DFT results

crystal; symmetry; functional; plasma frequency ωp [eV]; root mean square (RMS) electron velocity on the Fermi surface [×10⁵ m/s]; resistivity–mean free path product (ρλ) [×10⁻¹⁶ Ω m²]; minimum plasma frequency [eV]; max. plasma freq. [eV]; product of resistivity and electron mean free path along the most favourable axis [×10⁻¹⁶ Ω m²]
Zr3TiMn8; P3m1; r²SCAN; 1.70; 1.89; 34.8; 1.54; 1.98; 26.6